Simulation summary

| Formula | Space group | Case | Functional | Remark | Result |
|---|---|---|---|---|---|
| C2H6 adsorbed on Si-terminated MnP-type RhSi(011) (axes b < a < c) | - | - | rev-vdW-DF2 | - | longest C–H bond in the adsorbed species 1.11 Å; intra-adsorbate C–C bond length 1.52 Å |
| NiSi | #62 | isolated 1.84 nm thick (010) slab, 11 atomic planes, ordered array of 3.5 H adatoms per nm² on the upper surface, at 300 K, current flow in the [100] direction | r2SCAN | not checked against measurements | ballistic conductance per unit width for a Fermi level shift of -0.2 eV 11.0 G₀/nm; ballistic conductance per unit width for a Fermi level shift of -0.1 eV 11.5 G₀/nm; ballistic conductance per unit width for a Fermi level shift of +0.1 eV 12.3 G₀/nm; ballistic conductance per unit width for a Fermi level shift of +0.2 eV 12.4 G₀/nm |
| Ti(NH$_2$)Br$_4$* → Ti(NH$_2$)Br$_3$* + Br* on N/Ti-terminated TiN(100) | - | - | harmonic transition-state theory on r2SCAN+rVV10//rev-vdW-DF2 | the same calculation in rev-vdW-DF2 missed its lab check on barriers | log10 of the rate constant of the forward reaction in s⁻¹ at 200 °C 7.0; log10 of the rate constant of the forward reaction in s⁻¹ at 300 °C 8.0; log10 of the rate constant of the forward reaction in s⁻¹ at 400 °C 8.6; log₁₀(k_−1/s⁻¹), reverse step, per site with θ = 1 for each reacting adsorbate, T = 300 °C -0.6 |
| amorphous InGaZnO4 (cooled at 270 K/ps) | - | O atom (bonded to 2 Ga and 2 Zn at 1.89 to 2.15 Å), defect-free, quenched sample 7 | HSE06 on r2SCAN geometries | such values missed their lab check; a learned potential made the glass | oxygen-17 quadrupolar coupling C_Q -2.57 MHz |
| the D023 Al3Zr(114) / 4 atomic planes of hcp Ru(0001) / D023 Al3Zr(114) junction | - | listed from the bottom up, matched at 2:18:2 surface cells, strained by up to 3%, close-packed rows parallel, the two leads aligned | LAK + Landauer transport | the same calculation in r2SCAN missed its lab check on sharp joins of pure metals; an idealized interface; a lower structure may exist | areal resistance 3.10 fΩ m²; R̄ 55.0 %; Landauer conductance divided by cross-sectional area 0.1776 ×10¹⁵ S/m² |
| monoclinic HfO$_2$ | - | substitutional F on the O site adjacent to H in an interstitial position, at the O site with 4 Hf neighbors (average distance 2.20 Å), spin moment 1 μB in the -1 charge state and 0 μB in the -2 charge state, with the -1 charge state in a metastable structure | r2SCAN | it has rearranged away from the named sites; one charge is never the lowest (negative U); such barriers missed their lab check, and real ones can be far lower | ΔE$_b$ for electron capture, q = -1 (classical, from potential energy curves along the configuration coordinate) 0.13 eV |
| splitting of CCHCH$_2$CCCHCHC* into co-products CCH$_2$CHC* and CCHCHC* on the (0001) face of ruthenium | - | - | rev-vdW-DF2 | this method missed its lab check; close to its periodic image, so may depend on the cell's size | transition-state energy relative to the adsorbed reactant 0.86 eV |
| elementary step MoO(NH$_3$)Cl$_4$* → MoO(NH$_2$)Cl$_4$* + H* on β-Mo$_2$N(001) (Mo/N termination) | - | - | r2SCAN+rVV10//rev-vdW-DF2 | the same calculation in rev-vdW-DF2 missed its lab check; a much lower path may exist | transition-state energy relative to the adsorbed reactant 2.04 eV |
| CHOH adsorbed on Rh(111) | - | - | rev-vdW-DF2 | this method missed its lab check | E$_{form}$ (ref. CH$_4$(g), H$_2$O(g), H$_2$(g)) 1.21 eV |
| bare (100)-oriented TiN relative to amorphous Si$_3$N$_4$ with surface group densities of 4.3 nm⁻² for NH$_2$ and 4.3 nm⁻² for NH | - | initial uptake of hydridodimethylaluminium with no inhibitor, precursor partial pressure 10 Pa | transition-state theory on optB88-vdW//r2SCAN+rVV10 (no better than guessing on published processes) | r2SCAN+rVV10 missed its lab check on sticking probabilities; first steps on ideal surfaces, not a film's selectivity; one patch of a glass that a learned potential made; the slab has a lower form; this approach missed its lab check on selectivity; uptake on Si3N4 may be too high; uptake on TiN(100) may be too high | log10 of the uptake rate on TiN(100) over that on Si$_3$N$_4$ at 150 °C 0.0; log10 of the uptake rate on TiN(100) over that on Si$_3$N$_4$ at 250 °C 0.0 |
| adsorbed CH$_3$F on ε-TaN(10-11) (N termination) | - | - | r2SCAN+rVV10//rev-vdW-DF2 | the same calculation in rev-vdW-DF2 missed its lab check on binding energies | ΔG$_{ads}$ (harmonic approximation, 200 °C, 10 Pa) 0.13 eV; ΔG$_{ads}$ (harmonic approximation, 300 °C, 10 Pa) 0.35 eV; ΔG$_{ads}$ (harmonic approximation, 400 °C, 10 Pa) 0.56 eV |
| H$_2$(ads) on C$_6$H$_6$-precovered Mo(110) with a C$_6$H$_6$ areal density of 2.3 × 10^14 cm⁻² | - | cell cross-section 1.75 nm^2 | rev-vdW-DF2 | - | closest H(ads)–Mo(surf) contact 1.89 Å; intra-adsorbate H–H bond length 0.90 Å |
| gaseous NH2OH | - | name: hydroxylamine | binary-encounter-Bethe (BEB) theory on Hartree-Fock orbitals with an ωB97M-V threshold | - | maximum total electron-impact ionization cross section 4.46 Å² |
| the aqueous cleavage of the Si-C bond of SiF3-CH3 (a cluster model of a low-k organosilicate) by water (helped by ethylenediamine) | - | 3 further explicit waters, etchant at 1 mol/L, associative path | PBE0-D3(BJ)/SMD//B3LYP-D4 | this method missed its lab check; the change with temperature is unreliable | decadic logarithm of the Eyring–Polanyi rate per bond in s⁻¹ at 80 °C with etchant at 1 mol dm⁻³ -7.7 |
| atomic Cl on the stepped Ir(211) surface | - | 1.4 Cl/nm², most stable site | rev-vdW-DF2 | - | maximum host-atom displacement 0.07 Å; E$_{strain}$(host) 0.08 eV |
| vitreous TiO$_2$ | - | reaction Ti-O + NH3 → Ti-NH2 + H-O of one molecule with one Ti-O bond, in the pre-reaction complex at one representative 2.02 Å Ti–O bond, attacked Ti coordinated by 6 O, leaving O by 3 Ti at 109° and 129° to that bond | r2SCAN+rVV10 | a learned potential made the glass; other bonds change too | partial charge of the attacked titanium from Bader analysis 2.28 e; Bader effective charge of the departing O atom -1.12 e; AIM charge on the nitrogen atom from the reactant molecule -1.31 e; Bader charge on the transferred H atom 0.50 e |
| amorphous HfF4 | - | reaction Hf* + 4 F* + Hacac(g) → Hf vacancy + HfF3(acac)(g) + HF(g) at a top Hf atom (originally bonded to 6 F), 1.39 nm² cell | HSE06-D3(BJ)//r2SCAN+rVV10 | r2SCAN+rVV10 missed its lab check on which materials etch; one site of one small amorphous model | overall reaction energy, normalised to the number of atoms removed 2.43 eV |
| WAl$_4$ | #8 | - | rev-vdW-DF2 | - | d$_{min}$(Al-Al) 2.635 Å; nearest Al–W separation 2.546 Å; d$_{min}$(W-W) 3.345 Å |
| amorphous indium gallium oxide with an atomic In:Ga ratio of 1:5 | - | Ga atom (bonded to 4 O; 2.96 Å from the defect) at an O vacancy holding two H (charge 0; as two H on metals; the missing O was bonded to 3 Ga; nearest metals Ga at 2.0 Å, Ga at 2.0 Å, Ga at 2.5 Å, Ga at 3.2 Å and Ga at 3.6 Å) | HSE06 on r2SCAN geometries | such values missed their lab check; a learned potential made the glass | C_Q (e²qQ/h) of ⁷¹Ga 14.9 MHz |
| SiC | F-43m | Sn on Si's site at the intrinsic stacking fault on (111), charge 0 | r2SCAN (VASP) | - | Bader charge on Sn at the site closest to the fault plane 1.6 e; minimum Sn–C separation for the site nearest the fault plane 2.090 Å; off-center displacement of Sn at the site closest to the fault plane 0.01 Å; QTAIM charge of Sn at a site remote from the fault 1.5 e; shortest Sn–C bond length far from the fault 2.087 Å; off-center displacement of Sn far from the fault 0.00 Å |
| CsCl-type NiAl(110) / CsCl-type RuAl(110) junction | - | stacking listed from the bottom, up to 2.1% strain, close-packed rows aligned | r2SCAN + Landauer transport | this method missed its lab check on sharp joins of pure metals; an idealized interface; it has moments that may be an artifact | areal resistance 1.36 fΩ m²; average reflection probability for electrons incident from the lower NiAl 55.4 %; R̄ (incident from the upper RuAl) 66.9 %; Landauer conductance divided by cross-sectional area 0.4493 ×10¹⁵ S/m² |
| h-BN-like AlN with 16.7% Gd substitution on the cation sublattice, layers constrained to be planar | - | ε$_{xx}$ = ε$_{yy}$ = +1% referred to the wurtzite phase's (0001) plane, one SQS realization, Al$_{40}$Gd$_8$N$_{48}$ | HSE06 on r2SCAN+rVV10 geometries | not checked against measurements | total energy difference with respect to the wurtzite-phase film 365.3 meV per formula unit |
| strontium-doped HfO$_2$ in the polar Pca2_1 phase, Sr on 3.12% of cation sites with compensating V_O on 1.56% of O sites | - | (111) thin film, in-plane biaxial strain 0%, one Hf$_{31}$SrO$_{63}$ quasirandom supercell, homogeneous ferroelectric switching along the Pbcm path in which O²⁻ penetrates the cation planes | LDA | the same calculation in r2SCAN+rVV10 missed its lab check; real films switch at far lower fields | theoretical intrinsic coercivity from the steepest slope of the polarization-reversal path, forward 21.5 MV/cm; intrinsic coercive field from the maximum slope of the switching path, backward 19.7 MV/cm |
| initially bare (10-10)-oriented GaN after a surface uptake of 2.0 × 10¹⁴ HCl/cm² | - | reaction HCl(g) → HCl(surface, split or whole), 0.99 nm^2 surface supercell | (RPA+rSE)@PBEsol//r2SCAN+rVV10 | not checked against measurements | cumulative average reaction energy up to this coverage, starting from zero -3.14 eV |